Computed values

With r²SCAN, we obtain for trigonal O₆SnTi₂ in P-31m a separation between the STH level and the top of the valence band of 1.51 eV, a hole self-trapping energy of 0.49 eV and a depth of the self-trapped hole level on O of 1.51 eV.

With r²SCAN, we obtain for Sr4Sn11ReO16 in P1 a volume per atom of 18.5 Å3/atom.

With HSE, we obtain for hexagonal BO₃PSr₃ in P6₃/mmc a calculated minimum direct energy gap of 3.16 eV and a calculated E_gap with SO coupling of 2.91 eV.

With r2SCAN+rVV10, we obtain for monoclinic AsScTe₃ in P2₁/m a volume per atom of 30.1 Å3/atom.

With GGA-PBEsol, we obtain for orthorhombic FeGeTa in Pnma a net spin moment of 0.00 μ_B/atom.

Calculations on Te substituting for Sb in monoclinic lanthanum orthoantimonate (LaSbO₄) in P2₁/c with the study of a defect in HSE06 (with r2SCAN+rVV10's lattice and size correction) yield a HSE06 acceptor ionisation energy of the defect, measured from the top of the valence band of 3.54 eV, a HSE06 depth of the defect's deepest level from the nearer band edge of 1.59 eV and a dopant donor ionisation energy from the conduction-band edge calculated with HSE06 of 1.59 eV.

Calculations on cubic AcAlO₃ in Pm-3m with r2SCAN+rVV10, averaged at 300 K yield an average effective mass of holes of 1.45 mₑ.

Calculations on the (001) face of orthorhombic thallium chromate (Tl₂CrO₄) in Pnma (spin-restricted) with r2SCAN+rVV10 yield an E_surf of 0.30 J m⁻².

Calculations on tetragonal GeS₄Zn₂ in I-4 with HSE yield a calculated minimum direct energy gap of 3.11 eV and a calculated E_gap with SO coupling of 3.08 eV.

With r²SCAN, we obtain for orthorhombic Al₄Ir₃Mn in Pmmm an rms Fermi velocity of 5.38 10⁵ m/s, a plasma frequency ω_p along a of 5.13 eV, an intraband plasma frequency for b-axis polarisation of 4.24 eV and an unscreened plasma frequency along c of 3.30 eV.

With r2SCAN+rVV10, we obtain for monoclinic Bi₂CsTl₃ in C2/m a volume per atom of 36.1 Å3/atom.

With HSE, we obtain for monoclinic La₄O₈S₄Ti₃ in C2 a formation energy per atom of -3.05 eV/atom.